Simulation summary

RPBE gives atomic F adsorbed on bare Cu(100) (coverage 0.99 per nm²) a shortest F_ads–Cu_surf bond distance of 2.00 Å.